monoclinic HfO2 in P21/c, Sr on Hf's site next to interstitial Li, net spin 1 μB at charge +2 and 0 μB at charge +1 / HSE06 (remark: such values missed their lab check) / effective phonon energy at charge +2, +2/+1 configuration coordinate: 27 meV / energy released on relaxing charge state +1 from the equilibrium geometry of charge state +2 to its own: 1.36 eV / SHR in charge state +1, from the geometry of charge state +2: 41 / effective phonon energy at charge +1, +2/+1 configuration coordinate: 29 meV / emission linewidth at 0 K for electron capture by the +2 charge state: 0.55 eV